DFT results

## In-Ga-Zn oxide (amorphous, 1:3:6 metal atomic ratio), Zn atom (with a share of the trapped electrons; neighbours O at 1.95, 2.01 and 2.04 Å; nearest metal In at 2.60 Å; 4.8 Å from the defect) at interstitial H (charge -1; as a hydroxyl; nearest metals Ga at 2.5 Å, Zn at 2.7 Å, Ga at 2.8 Å, Zn at 2.9 Å and In at 2.9 Å)
r²SCAN results
remark: a learned potential made the glass; metals trap two of the electrons, and in HSE06 such forms are almost never as stable as charge +1; includes a lasting rearrangement of the glass
gain of s electrons in the atom's sphere (relative to the same atom without the defect): 0.06

## amorphous In-Ga oxide (In:Ga = 1:1), Ga atom (with a share of the trapped electrons; neighbours O at 1.88, 1.88 and 1.94 Å; nearest metal In at 2.67 Å; 1.5 Å from the defect) at an O vacancy (charge 0; the missing O was bonded to 1 In and 2 Ga; nearest metals Ga at 1.5 Å, In at 1.6 Å, Ga at 2.6 Å, Ga at 3.3 Å and In at 3.4 Å)
r²SCAN results
remark: a learned potential made the glass
gain of s electrons in the atom's sphere (relative to the same atom without the defect): 0.07

## amorphous gallium zinc oxide with an atomic Ga:Zn ratio of 1:2, Zn atom (with a share of the trapped electrons; neighbours O at 2.03, 2.16 and 2.42 Å; nearest metal Zn at 2.44 Å; 2.08 Å from the defect) at an O vacancy holding one H (charge -1; as H on metal; the missing O was bonded to 1 Ga and 3 Zn; nearest metals Ga at 1.8 Å, Zn at 2.1 Å, Zn at 2.2 Å, Zn at 2.8 Å and Zn at 3.2 Å)
r²SCAN results
remark: a learned potential made the glass; metals trap two of the electrons, and in HSE06 such forms are almost never as stable as charge +1
gain of s electrons in the atom's sphere (relative to the same atom without the defect): 0.13

## In-Ga-Zn oxide (amorphous, 2:3:1 metal atomic ratio), Zn atom (with a share of the trapped electrons; neighbours O at 1.94, 1.99 and 2.00 Å; nearest metal In at 2.82 Å; 3.69 Å from the defect) at interstitial H (charge -1; as a hydroxyl; nearest metals Ga at 2.5 Å, In at 2.7 Å, In at 2.8 Å, In at 3.0 Å and Ga at 3.0 Å)
r²SCAN results
remark: a learned potential made the glass; it may ionize in a larger cell; metals trap two of the electrons, and in HSE06 such forms are almost never as stable as charge +1
gain of s electrons in the atom's sphere (relative to the same atom without the defect): 0.06

## In-Ga-Zn oxide (amorphous, 1:1:2 metal atomic ratio), In atom (with a share of the trapped electrons; neighbours O at 2.13, 2.18, 2.31, 2.39 and 2.46 Å; nearest metal Zn at 2.77 Å; 3.63 Å from the defect) at interstitial H (charge -1; as a hydroxyl; nearest metals Zn at 2.4 Å, Zn at 2.4 Å, Zn at 2.5 Å, Zn at 2.8 Å and In at 2.9 Å)
r²SCAN results
remark: a learned potential made the glass; it may ionize in a larger cell; metals trap two of the electrons, and in HSE06 such forms are almost never as stable as charge +1; includes a lasting rearrangement of the glass
gain of s electrons in the atom's sphere (relative to the same atom without the defect): 0.11

## In$_{2}$O$_{3}$ in the amorphous phase, In atom (with a share of the trapped electrons; neighbours O at 2.11, 2.12, 2.15 and 2.35 Å; nearest metal In at 3.05 Å; 4.42 Å from the defect) at interstitial H (charge -1; as a hydroxyl; nearest metals In at 2.6 Å, In at 2.7 Å, In at 2.8 Å, In at 2.8 Å and In at 2.9 Å)
r²SCAN results
remark: a learned potential made the glass; metals trap two of the electrons, and in HSE06 such forms are almost never as stable as charge +1; includes a lasting rearrangement of the glass
gain of s electrons in the atom's sphere (relative to the same atom without the defect): 0.07

## amorphous In-Ga-Zn oxide (In:Ga:Zn = 4:1:1), Ga atom (with a share of the trapped electrons; neighbours O at 1.88, 1.89 and 1.90 Å; nearest metal In at 2.73 Å; 1.61 Å from the defect) at an O vacancy (charge 0; the missing O was bonded to 2 In and 1 Ga; nearest metals Ga at 1.6 Å, In at 1.8 Å, In at 2.5 Å, In at 3.3 Å and In at 3.5 Å)
r²SCAN results
remark: a learned potential made the glass
gain of s electrons in the atom's sphere (relative to the same atom without the defect): 0.08

## amorphous indium gallium oxide with an atomic In:Ga ratio of 1:2, Ga atom (with a share of the trapped electrons; neighbours O at 1.78, 1.93 and 1.94 Å; nearest metal Ga at 2.39 Å; 2.5 Å from the defect) at an O vacancy holding one H (charge -1; as H on metal; the missing O was bonded to 3 Ga; nearest metals Ga at 1.9 Å, Ga at 2.2 Å, Ga at 2.5 Å, Ga at 2.5 Å and Ga at 2.9 Å)
r²SCAN results
remark: a learned potential made the glass; metals trap two of the electrons, and in HSE06 such forms are almost never as stable as charge +1; includes a lasting rearrangement of the glass
gain of s electrons in the atom's sphere (relative to the same atom without the defect): 0.09

## amorphous Ga-Zn oxide (Ga:Zn = 2:1), Zn atom (with a share of the trapped electrons; neighbours O at 1.98, 2.08 and 2.16 Å; H at 2.02 Å; nearest metal Ga at 2.60 Å; 1.64 Å from the defect) at an O vacancy with one H 2.0 Å away (charge -1; as H on metal; the missing O was bonded to 2 Ga and 2 Zn; the metals nearest to the vacant site are Ga at 1.5 Å, Zn at 1.6 Å, Ga at 2.0 Å, Zn at 2.7 Å and Zn at 2.8 Å)
r²SCAN results
remark: a learned potential made the glass; metals trap two of the electrons
gain of s electrons in the atom's sphere (relative to the same atom without the defect): 0.06

## amorphous gallium zinc oxide with an atomic Ga:Zn ratio of 5:1, Ga atom (with a share of the trapped electrons; neighbours O at 1.86, 1.91 and 1.92 Å; nearest metal Ga at 2.49 Å; 1.53 Å from the defect) at an O vacancy (charge 0; the missing O was bonded to 3 Ga; nearest metals Ga at 1.5 Å, Ga at 1.5 Å, Ga at 2.4 Å, Ga at 2.9 Å and Ga at 3.3 Å)
r²SCAN results
remark: a learned potential made the glass
gain of s electrons in the atom's sphere (relative to the same atom without the defect): 0.08

## In-Ga-Zn oxide (amorphous, 5:1:3 metal atomic ratio), In atom (with a share of the trapped electrons; neighbours O at 2.08, 2.10, 2.13 and 2.30 Å; nearest metal In at 2.94 Å; 3.59 Å from the defect) at interstitial H (charge -1; as a hydroxyl; nearest metals Zn at 2.3 Å, Zn at 2.4 Å, In at 2.5 Å, Zn at 2.7 Å and Ga at 2.8 Å)
r²SCAN results
remark: a learned potential made the glass; the structure isn't a minimum in HSE06; it may ionize in a larger cell; metals trap two of the electrons, and in HSE06 such forms are almost never as stable as charge +1; includes a lasting rearrangement of the glass
gain of s electrons in the atom's sphere (relative to the same atom without the defect): 0.10

## In-Ga-Zn oxide (amorphous, 1:2:1 metal atomic ratio), Ga atom (with a share of the trapped electrons; neighbours O at 1.89, 1.97 and 2.02 Å; H at 2.05 Å; nearest metal Ga at 2.40 Å; 1.69 Å from the defect) at an O vacancy holding one H (charge -1; as H on metal; the missing O was bonded to 1 In and 2 Ga; nearest metals Ga at 1.7 Å, Ga at 2.1 Å, Ga at 2.5 Å, In at 3.2 Å and In at 3.4 Å)
r²SCAN results
remark: a learned potential made the glass; metals trap two of the electrons, and in HSE06 such forms are almost never as stable as charge +1; includes a lasting rearrangement of the glass
gain of s electrons in the atom's sphere (relative to the same atom without the defect): 0.15